crystal  symmetry  system  theory  rms displacement u_rms of atoms from their lattice sites [Å]  maximum principal strain of any cell against the equal-volume ideal crystal, uncertainty up to 2 percentage points [%]
ruthenium monoaluminide  #221  randomly distributed substitutional Ru on Al sites, 24% Al-site defects, equivalent to 11.8 in every 100 lattice sites, spins initialized ferromagnetically  DFT-PBEsol  0.11  0.4